Simulation summary

Q: What does DFT (r2SCAN) give for HfTi3Sb2 (space group Pmc21)?
A: The field gradient Vzz (Hf) is 8.71 ×10²¹ V/m², the field gradient's asymmetry (Hf) is 0.74, the quadrupole coupling size (Hf) is 710 MHz and the highest NQR line (Hf) is 143 MHz.

Q: What does DFT (r2SCAN) give for tin-119 Mössbauer spectra of Heusler SnPt$_2$Sc?
A: The isomer shift against CaSnO3 or SnO2 (Sn) is 1.41 mm/s and the quadrupole splitting (Sn) is 0.00 mm/s.

Q: What does DFT (r2SCAN) give for LiSrAlF6 (space group P-31c)?
A: The hole mass (in the ab plane) is 26 m_e and the hole mass (along c) is 16 m_e.

Task: estimate the DFT (r2SCAN) result for Pt2Al (space group Pmma).
Answer: electrons per atom (filled shells, Pt 5d) 9.0, band centre from the Fermi level (filled shells, Pt 5d) -3.78 eV, electrons per atom (filled shells, Al 3p) 2.1 and band centre from the Fermi level (filled shells, Al 3p) -5.08 eV